First-principles data

We ran PBE on lithium iron cobalt phosphide (Li2FeCoP2) in P-4m2 and found that its formation enthalpy is -0.7 eV per atom.

We ran MACE-MPA-0 (machine-learned potential) on In2GeSnO7 in Cm and found that its formation enthalpy is -1.7 eV per atom.

We ran revTPSS on SrCaSTe in R3m and found that its formation enthalpy is -2.0 eV per atom.

We ran LAK on CePtGa3 intermetallic in I-4m2 (remark: doubtful: it includes the strain energy of another functional's geometry) and found that its formation enthalpy is -0.8 eV per atom.